DFT results

| Compound | Space group | Method | Remark | ω_max(Γ) [cm-1] |
|---|---|---|---|---|
| In₃Ag₄SbO₄S₄ | I4mm, no. 107 | SevenNet-0 (machine-learned potential) | without LO-TO splitting | 508 |
| GaAl4As4Sb | Imm2 | PBEsol | without LO-TO splitting | 373 |
| palladium silicide (Pd₂Si) | P6₃/mmc, no. 194 | SevenNet-l3i5 (machine-learned potential) | without LO-TO splitting | 330 |
| Ta₂CoGe₂ | C2/m, no. 12 | MACE-MPA-0 (machine-learned potential) | without LO-TO splitting | 329 |